Calculated properties

[HSE06] Na₄CuAgAs₂ [C2/m, monoclinic]: calculated band gap = 1.32 eV
[HSE06] Rb3RuO5 [P3121]: calculated band gap = 1.68 eV
[r2SCAN] MgZrAgSn [Pmmm, orthorhombic]: calculated band gap = 0.00 eV
[r2SCAN] Zr2Ni3As3 [Pnma]: calculated band gap = 0.00 eV
[r2SCAN+rVV10] TlMoO₂F₃ [Imma, orthorhombic]: calculated band gap = 3.49 eV
[HSE06] Ba₂NiPaO₆ [Fm3̄m, cubic]: calculated band gap = 0.00 eV
[HSE06] K2Ce2SnSe6 [C2/m]: calculated band gap = 1.13 eV
[HSE06] Na2CdThS4 [P2/m]: calculated band gap = 2.92 eV